First-principles data

compound & symmetry & system & method & remark & result \\
\hline
conversion of one Ru(CH$_2$CHCHCH$_2$)(CO)$_3$(g) with 4 HCOOH(g) to Ru(s), releasing 11 CO(g) and 7 H$_2$(g) & - & - & optB88-vdW//rev-vdW-DF2 & this method missed its lab check, putting depositions too far uphill & electronic energy change of the reaction, ΔE 11.41 eV; free energy change of the reaction at 200 °C, 1 bar of each gas 0.89 eV; free energy change of the reaction at 300 °C, 1 bar of each gas -0.89 eV; free energy change of the reaction at 400 °C, 1 bar of each gas -2.69 eV \\
Y-doped polar orthorhombic (Pca2_1) HfO$_2$ with Y on 6.25% of cation sites, compensating vacancies on 1.56% and uncompensated vacancies on 1.56% of the O sites & - & stress-free, one quasi-random Hf30Y2O62 cell & DFT-HSE06 & not checked against measurements & computed VBM–CBM gap (counting any defect levels) 2.34 eV \\
the gas-phase dissociative electron attachment e⁻ + ZnH(NiPr2) → ZnH⁻ + NiPr2 & - & - & r2SCAN-D4//ωB97X-D3(BJ) & not checked against measurements & thermodynamic threshold energy at 0 K 2.17 eV \\
amorphous phase of InGaZnO$_4$ (3 K/ps quench) & - & O atom (neighbours Zn at 1.88 Å (which has 3 O), In at 2.10 Å (5 O), In at 2.17 Å (4 O); 4.32 Å from the defect) at an O vacancy holding one H (charge 0; as H on metal; the missing O was bonded to 1 In, 1 Ga and 1 Zn; nearest metals Zn at 1.7 Å, In at 2.0 Å, Ga at 2.4 Å, Ga at 3.4 Å and Ga at 3.6 Å) & LAK on r2SCAN geometries & a learned potential made the glass; this form is never the stable one in HSE06 & s-projected atomic spin population (PAW sphere) 0.008 electrons; n$_p$↑ − n$_p$↓ within the atomic PAW sphere 0.076 electrons \\
HCOOH* + I* → HCOO* + HI* step on the (321) surface of Mo & - & - & r2SCAN+rVV10//rev-vdW-DF2 & the same calculation in rev-vdW-DF2 missed its lab check & activation energy relative to the separately adsorbed reactants 1.45 eV \\
InAs & - & Ta-for-In substitution, charge +2 & DFT-r2SCAN & the host's gap nearly or wholly closes in this functional & isotropic on-site force constant of Ta 16.2 eV/Å² \\
amorphous In-Ga-Zn oxide (In:Ga:Zn = 1:2:1) & - & H atom (of a hydroxyl; nearest O at 0.977 and 2.11 Å; its O has Ga at 1.87 Å (which has 4 O), In at 2.21 Å (6 O), Zn at 2.30 Å (5 O)) at interstitial H (charge +1; as a hydroxyl; nearest metals Ga at 2.4 Å, Zn at 2.7 Å, In at 2.7 Å, Ga at 2.8 Å and In at 3.0 Å) & HSE06 on r2SCAN geometries & such values missed their lab check, which had only other elements; a learned potential made the glass & ²H quadrupole coupling constant C_Q 0.262 MHz; EFG asymmetry parameter η 0.06 \\
amorphous indium gallium zinc oxide with an atomic ratio of In:Ga:Zn = 5:1:3 & - & O vacancy (charge +1; the missing O was bonded to 2 In, 1 Ga and 1 Zn; nearest metals Ga at 1.8 Å, Zn at 2.0 Å, In at 2.5 Å, In at 3.0 Å and Ga at 3.5 Å) & LAK on r2SCAN geometries & not checked against measurements; a learned potential made the glass; this form is never the stable one in HSE06 & rms width of the whole ESR spectrum from In, Ga and H hyperfine coupling 55.6 mT; standard deviation of the complete electron paramagnetic resonance line shape from hyperfine coupling to all indium, gallium and hydrogen nuclei but the single largest contributor 5.9 mT; normalized participation ratio of the spin density (~170-atom cell) 0.044 \\
Ge dangling bond back-bonded to three Ge atoms near the GeO$_2$/Ge(001) interface & - & 1.5 Å into the Ge from interface 2, total charge +1, reaction: Ge-H → bare Ge + H in a nearby bond & DFT-r2SCAN & one path at one site in one model; a carrier stays in the bands, so the reacting atoms have another charge; not checked against measurements & forward reaction barrier 1.96 eV; E$_{TS}$ − E$_{FS}$ 0.62 eV; ΔE$_{rxn}$ 1.33 eV \\
the aqueous cleavage of the Zr-N bond of ZrF3-NHZr(OH)3 (a cluster model of the oxidised surface of a nitride of Zr) by H2O2 (keeping its O-O bond) & - & 3 further explicit waters, etchant at 1 mol/L, a path on which the metal first binds the new group & ωB97M-V/SMD//B3LYP-D4 & this method missed its lab check; includes the metal's uptake of water; the metal may hold too few waters; forms with a further bridge, which can be much lower, were left out & electronic energy of the reactant complex relative to the isolated reactants -241.5 kJ/mol; electronic energy of TS1 (Zr–O bond formation) relative to the isolated reactants -214.5 kJ/mol; ΔE$_{elec}$(separated reactants → IM1, bond unbroken, new metal-bound group other than H2O) -225.0 kJ/mol; ΔE(TS2, H transfer) relative to separated reactants -228.9 kJ/mol; electronic energy of the second reaction intermediate referenced to the free reactants (before bond cleavage, metal bearing a new non-water ligand) -254.0 kJ/mol; electronic energy of the third transition state relative to the separated reactants (Zr-O forms and Zr-N breaks) -190.6 kJ/mol \\
elementary step CH$_2$CH* → CH$_2$* + CH* on Al$_3$Sc(111) with mixed Al/Sc termination & - & - & harmonic transition-state theory on r2SCAN+rVV10//rev-vdW-DF2 & the same calculation in rev-vdW-DF2 missed its lab check on barriers & base-10 logarithm of the forward reaction rate constant in s⁻¹ at 200 °C 3.5; base-10 logarithm of the forward reaction rate constant in s⁻¹ at 300 °C 5.2; base-10 logarithm of the forward reaction rate constant in s⁻¹ at 400 °C 6.4; log10 of the site-normalized backward rate constant in s⁻¹ at unit coverages, 300 °C 0.5 \\
an isolated pair of neutral V and Ba atoms & - & lowest electronic state found, relative to the separate atoms & scalar-relativistic ωB97M-V & not checked against measurements & pair potential V(r) at r = 0.3 Å 8044.6 eV; pair potential V(r) at r = 0.35 Å 5439.9 eV; pair potential V(r) at r = 0.4 Å 3839.9 eV; pair potential V(r) at r = 0.45 Å 2776.7 eV; pair potential V(r) at r = 0.5 Å 2009.4 eV; pair potential V(r) at r = 0.6 Å 1088.2 eV \\
4H-SiC & P63mc & B on Si's site next to interstitial C, 4H polytype, charge -1, Cs symmetry, atom: the defect's B, with 3 C as neighbours & DFT-r2SCAN & - & highest single-atom vibrational wavenumber with all other atoms frozen 1012 cm⁻¹; second-highest vibrational wavenumber from the single-atom partial Hessian (all other atoms frozen) 832 cm⁻¹; Einstein wavenumber along the softest principal axis (all other atoms fixed) 576 cm⁻¹ \\
Ti(N(CH3)2) adsorbed on Si-terminated TiSi(210) (axes b < c < a) & - & - & r2SCAN+rVV10//rev-vdW-DF2 & the same calculation in rev-vdW-DF2 missed its lab check & formation energy w.r.t. Ti(s) + CH$_4$(g) + NH$_3$(g) + H$_2$(g) 1.37 eV \\
C-type Sc$_2$O$_3$ & - & C-for-O substitution & r2SCAN with HSE06 band edges & a charge may not be stable; the host's gap may be too narrow & (3+/2+) triple donor level above the valence band 2.52 eV; (3+/2+) triple donor level below the conduction band 3.18 eV \\
HfZrO4 & Pc & Si on Hf's site, polar orthorhombic phase, Hf and Zr in alternate (001) planes, charge +1, spin 1/2, about C1 symmetry, nucleus: Zr with 7 O at 2.10 to 2.22 Å, 2.14 Å from the atom with the most spin & DFT-HSE06 & - & ⁹¹Zr quadrupole coupling constant C$_Q$ 18.2 MHz; EFG asymmetry parameter η 0.81; Voronoi atomic spin population ρ -0.008 electrons; s-projected spin magnetization within the atom's PAW sphere -0.002 electrons; integrated d spin density inside the atomic PAW sphere -0.007 electrons \\
free pair of neutral lanthanum and iridium atoms & - & lowest electronic state found, relative to the separate atoms & scalar-relativistic LDA & not checked against measurements & pair potential V(r) at r = 0.9 Å 513.6 eV; pair potential V(r) at r = 1 Å 312.1 eV \\
gaseous Mo(NH2)4 & - & name: tetraamidomolybdenum & ωB97M-V//ωB97X-D3(BJ) & a ground state's spin is unsure & Mo 4d weight in the excess-electron MO of the relaxed anion 72 %; Mo 5s weight in the excess-electron MO of the relaxed anion 22 %; N 2p weight in the excess-electron MO of the relaxed anion 4 %; root-mean-square radius of the excess electron's orbital at the optimized anion geometry 1.6 angstrom \\
amorphous organosilicate dielectric (SiCOH) averaging 0.33 methyl groups per silicon atom (simulated as Si$_{30}$C$_{10}$O$_{55}$H$_{30}$) & - & reaction Si-CH3 + HCl → Si-Cl + CH4 of one molecule with one Si-CH3 bond, at one 1.83 Å bond picked as typical, with the attacked Si bonded to 3 O and 1 C, and the leaving C to 3 H and 1 Si at angles of 109°, 111° and 112° to the bond & PBE0-D3(BJ) on r2SCAN+rVV10 geometries & the glass is a bond-switching model & computed E$_g$(Γ) before the molecule arrives 7.95 eV; computed Γ-point electronic gap of the cell in the initial state (molecule in place, not yet reacted) 7.91 eV; computed zone-center band gap of the transition-state supercell 6.57 eV; computed HOMO–LUMO gap of the product cell at Γ 7.95 eV \\
Cu & Fm-3m & interstitial Cl, most stable site, Cl next to 6 Cu & DFT-r2SCAN & - & q$_{Bader}$(Cl) -0.67 e; QTAIM atomic basin volume of Cl 13.6 Å3 \\
polar orthorhombic (Pca21) Hf0.5Zr0.5O2 with Ca on 3.12% of the cation sites and compensating vacancies on 1.56% of the O sites & - & (111) film at +1% biaxial strain, one quasi-random Zr16Hf15CaO63 cell, lowest unconstrained path found for polarization reversal in 32 formula units & DFT (LDA) & not checked against measurements & energy barrier to polarisation reversal, ΔE$_b$ 28.5 meV per formula unit \\
NaPt$_3$B & P6/mmm, No. 191 & r2SCAN structure & LAK + Boltzmann transport with a constant mean free path & not checked against measurements & [ρ(B) − ρ(0)]/ρ(0) (orbital, B ⊥ J, mean of three axes, Bλ = 100 T nm) 1.4 %; [ρ(B) − ρ(0)]/ρ(0) (orbital, B ⊥ J, mean of three axes, Bλ = 1000 T nm) 44 %; orbital Δρ/ρ (B ∥ I, three-axis average, Bℓ = 100 T nm) 0.30 %; orbital Δρ/ρ (B ∥ I, three-axis average, Bℓ = 1000 T nm) 5.6 % \\
a-SiO$_2$ (4.1 OH/nm²) & - & reaction [C4H10O2Si]H* + MoO2Cl2 → [C4H10O2Si]MoO2Cl* + HCl at a full inhibitor layer of butyltrihydroxysilane (bound by Si(nBu)(OH)3 + H* → SiC4H11O2* + H2O; 2.8 per nm²), less one molecule per cell,, 1.45 nm² cell, gas at 10 Pa & transition-state theory on rev-vdW-DF2//r2SCAN+rVV10 & not checked against measurements; an unconfirmed saddle; one patch of a glass that a learned potential made; the separated products may be too high; the slab has a lower form; with estimated vibrations & log10 of the net rate per site in s⁻¹ at 250 °C, for this reaction in the absence of competing ones 0.3; log10 of the net rate per site in s⁻¹ at 400 °C, for this reaction in the absence of competing ones 0.0; log10 of the net rate per site in s⁻¹ at 550 °C, for this reaction in the absence of competing ones -0.2 \\
elementary step Ir(CH$_2$CHCH$_2$)(CO)$_3$* + * → Ir(CH$_2$CCH$_2$)(CO)$_3$* + H* on Ir(211) & - & - & harmonic transition-state theory on r2SCAN+rVV10//rev-vdW-DF2 & the same calculation in rev-vdW-DF2 missed its lab check on barriers; it probably has a faster way to split & base-10 logarithm of the forward reaction rate constant in s⁻¹ at 200 °C 13.0; base-10 logarithm of the forward reaction rate constant in s⁻¹ at 300 °C 13.1; base-10 logarithm of the forward reaction rate constant in s⁻¹ at 400 °C 13.1; log10 of the site-normalized backward rate constant in s⁻¹ at unit coverages, 300 °C 1.5; base-10 logarithm of the reactive sticking coefficient at 300 °C 0.0 \\
(110)-oriented silicon in which every top surface atom carries one H atom & - & etch step Cl2(g) → Cl (on a further Si) + Cl (on the site's own Si and its neighbour H), with the surface's Si-H (the named bond) parted (the first reaction of Cl2 near the Si-H end group's bond of (*Si)(*SiH)2SiH), 1.25 nm² cell & r2SCAN+rVV10 & not checked against measurements & pre-reaction adsorption energy (negative = favorable) -0.19 eV; reaction energy ΔE$_r$ (product relative to isolated reactants) -0.46 eV \\
hydroxylated monoclinic ZrO$_2$($\bar{1}$11) with 4.5 bridging OH nm⁻² & - & reaction [C4H9S]* + Ru(EtCp)2 → EtCp* + [C4H9S]Ru(EtCp)* (Ru(EtCp)2 = bis(ethylcyclopentadienyl)ruthenium) at a full inhibitor layer of butanethiol (bound by BuSH + OH* → C4H9S* + H2O; 3.0 per nm²), less one molecule per cell,, 1.33 nm² cell & r2SCAN+rVV10 & not checked against measurements & reaction energy before product desorption, relative to the separated reactants 0.68 eV \\
gaseous CoO2 & - & name: cobalt dioxide & ωB97M-V//ωB97X-D3(BJ) & not checked against measurements; a ground state's spin is unsure; spin-contaminated & IP_vert 10.67 eV; vertical first electron affinity 3.05 eV; AEA 3.20 eV \\
gaseous NEt2 & - & name: diethylaminyl radical & binary-encounter-Bethe (BEB) theory on Hartree-Fock orbitals with an ωB97M-V threshold & not checked against measurements & electron energy E$_{max}$ at peak ionization cross section 78 eV \\
wurtzite Al$_{0.75}$Sc$_{0.25}$N with 8.33% Zn and 8.33% Ti on the cation sublattice & - & stress-free, one quasi-random Al28Sc12Ti4Zn4N48 cell & DFT-PBEsol & - & static dielectric constant in the c-plane, strain-clamped 10.69; ε$_{33}$^S (static) 15.24 \\
dissociation of [Hf(OH)$_3$(H$_2$O)$_4$]⁺ into [Hf(OH)$_4$(H$_2$O)$_2$], H$_2$O and H⁺ in water & - & - & LC-ωPBE-D3(BJ)/SMD//B3LYP-D4 with no outer waters and a literature proton hydration energy & the same calculation in ωB97M-V/SMD missed its lab check; the method's mean absolute error on like measurements is 4.1 log units & negative base-10 logarithm of the acid dissociation constant at 25 °C 1.4 \\
gas-phase reaction e + GeCl$_3$(NSi$_2$H$_6$) → GeCl$_2$(NSi$_2$H$_6$) + Cl⁺ + 2e & - & - & PBE0-D3(BJ)//ωB97X-D3(BJ) & not checked against measurements & thermodynamic threshold energy at 0 K 16.81 eV \\
SiGe (F-43m) with P on 6.25% of the Ge sites (1.5×10²¹ cm⁻³) & - & ordered alloy, periodic array of neutral dopants, at the undoped r2SCAN lattice, no spin-orbit coupling & LAK on r2SCAN geometries & not checked against measurements & E$_F$ − E$_C$ (rigid-band approximation, undoped host at the same electron concentration) 0.348 eV; rigid-band density of states at the Fermi level of the undoped host at the same electron concentration 7e+21 per eV per cm³ \\